We ran hybrid DFT (HSE06) on Ge on Al's site next to a vacancy of N in wurtzite AlN [P63mc] (charge +1, spin 1/2, about Cs symmetry, nucleus: Al with 4 N at 1.88 to 1.90 Å, 6.17 Å from the atom with the most spin, mean of 2 alike) and found that its aluminum-27 nuclear quadrupole coupling eQV_zz/h is 1.54 MHz, its asymmetry parameter η is 0.78, its N↑ − N↓ in the atom's Voronoi cell is 0.005 electrons, its spin-up minus spin-down s occupation in the atom's PAW sphere is 0.002 electrons, its PAW-sphere p spin population of the atom is 0.003 electrons and its d-orbital spin population in the atom's PAW sphere is 0.001 electrons. We ran DD-PBE0 on HSE06 geometries on Zr substituting for Al complexed with F substituting for O in sapphire (Al2O3) (charge +1, spin 1/2, about C1 symmetry, nucleus: Al with 6 O at 1.84 to 2.00 Å, 3.56 Å from the atom with the most spin) and found that its aluminum-27 nuclear quadrupole coupling eQV_zz/h is -5.25 MHz and its N↑ − N↓ in the atom's Voronoi cell is 0.004 electrons.